Computed values

LuO4Ta in I41/a, Nd_Lu, Δμ at the growth limit of lowest defect ΔHf by r2SCAN with HSE06 band edges (remark: further charges may be stable) → formation energy E_f of the defect with charge 0 for a Fermi level at the top of the valence band 0.35 eV
Hg2MgS3 in Imm2, S_i by r2SCAN+rVV10 with HSE06 band edges → unpaired-spin count for q = +3 1, unpaired-spin count for q = +2 0.00, unpaired-spin count for q = 0 0.00
tetragonal SrSnO3 in I4/mcm, N on O's site, site 4a at 0 0 0.25 by r2SCAN with HSE06 band edges → emission bandwidth at 300 K for hole capture by a center of charge -1 0.61 eV
ordered Hf0.5Zr0.5O2 in Pc, Al_Hf-H_i, ordered arrangement of the alloy atoms by r2SCAN meta-GGA → charge-state transition level (+/0) referenced to the VBM -0.10 eV, charge-state transition level (0/2−) referenced to the VBM 3.57 eV